Calculated properties

With DFT (LDA), we obtain for a neutral Sn vacancy (site 1 of 2) in Sn3GeSe8 [C2/m] (24-atom cell, from the pure elements) (remark: doubtful: it includes the strain energy of another functional's geometry) a defect formation enthalpy ΔHf of 3.13 eV.
With PBE+D3, we obtain for a (0001)-oriented InGaO3 surface [R-3, no. 148] (9.4 Å film) a VBM depth below vacuum of 6.48 eV.
Calculations on a sheet of Mo2V2Se3Te5 [Pm] (2 layers) with PBE+D3(BJ) yield an electronic density of states near the Fermi level (within about 0.2 eV) of 0.500 states/eV per atom.
With MACE-MPA-0 (machine-learned potential), we obtain for LiAgI2O6 [P3] a V/N of 16.4 Å³ per atom.
With DFT (r2SCAN), we obtain for the (110) surface of CsCl-type RbBr [Pm-3m] (17.3 Å film) a VBM depth below vacuum of 5.51 eV.
Calculations on Hf3Ti2SiC6 [P31m, no. 157] with PET-OMAD-S (machine-learned potential) yield a GH of 71.88 GPa, a VRH Young's modulus of 190.8 GPa, a maximum zone-centre vibrational frequency of the computational cell of 766.8 cm-1, a ν_VRH of 0.327, a longitudinal sound velocity vl (polycrystalline) of 6.016 km s⁻¹ and a transverse elastic wave velocity in the polycrystal of 3.049 km s⁻¹.
Calculations on a neutral hafnium-on-titanium antisite (site 2 of 2) in HfZrTi2O8 [P2, no. 3] (24-atom cell) with PBEsol+U yield a computed largest spacing between adjacent energy levels near the Fermi level of 3.637 eV and a computed HOMO-LUMO energy gap ΔEHL of 3.637 eV.
With DFT (r2SCAN), we obtain for a (100)-oriented TaSiAs surface [P4/nmm, no. 129] (8.7 Å film) a γ_surf of 2.02 J m-2.